RuIr2NiAl4 in P4mm, (110) surface, 10.5 Å film; r2SCAN+rVV10; DOS within ~0.2 eV of EF 0.382 states/eV per atom
(110) MgZr₃Ti₂ surface in P4/mmm, #123, film 4.3 angstroms in thickness; r2SCAN+SOC; work function φ 3.67 eV
RuP₃ in P1̄, #2, substitutional Te on the P site (site 4 of 6), 1 of 36 replaced; hybrid DFT (HSE06) (remark: doubtful: it includes the strain energy of another functional's geometry); substitution energy E_sub 3.35 eV
Fe₈Sn in I4/mmm, #139; DFT (r2SCAN) (remark: doubtful: it relaxed to a cell whose proportions differ from the given one's by over 8%); cell volume per atom 12.9 Å³ per atom
MgZr4Cu in P4/mmm; MACE-MPA-0 (machine-learned potential); c44 51.03 GPa; Hill-averaged Poisson ratio 0.293; isotropic aggregate VP 4.379 km s⁻¹; polycrystalline transverse sound velocity 2.369 km s⁻¹; Debye temperature derived from elastic moduli 283.9 K
(010) Nb₅Mo surface in Cmmm, #65, film 6.8 angstroms in thickness; DFT (r2SCAN) (remark: doubtful: it includes the strain energy of another functional's geometry); E_surf 2.29 J m-2
(010) GaAl₂As₂Sb surface in Imm2, #44, film 6.2 angstroms in thickness; DFT-PBEsol; work function φ 4.82 eV
HfZr₂NbTe₈ in P1̄, #2, neutral Te vacancy (site 2 of 4), 24-atom host supercell, chemical potentials taken from the elemental phases; PET-OMAD-S (machine-learned potential) (remark: doubtful: it includes the strain energy of another functional's geometry); ΔEf 2.69 eV
tetragonal VIr; SG4; DOS within ~0.4 eV of EF 1.080 states/eV per atom
(101) Hf₂Au₃ surface in P4/nmm, #129, film 10.2 angstroms in thickness; r2SCAN+D3(BJ); DOS within ~0.2 eV of EF 0.565 states/eV per atom
Cd₅HgS₃Se₃ in Cm, #8; GW (G0W0@r2SCAN); calculated largest Eg near the Fermi energy 1.151 eV; calculated HOMO-LUMO gap 1.151 eV
WMnPd₁₄ in P4/mmm, #123, neutral Pd vacancy (site 4 of 5), 32-atom host supercell, chemical potentials taken from the elemental phases; r2SCAN+rVV10; ΔEf 1.50 eV